Computed values

Within DFT-r2SCAN, Ir2ZnB (P63/mmc) is found to have a small-sphere absorption in water over the 400–700 nm range of 19 μm²/μm³ and a small-sphere absorption in water over the 700–1350 nm range of 6.2 μm²/μm³.
Y3MgN (Cmmm) was studied in DFT-r2SCAN, where its small-sphere absorption in water over the 400–700 nm range equals 21 μm²/μm³ and its small-sphere absorption in water over the 700–1350 nm range equals 7.9 μm²/μm³.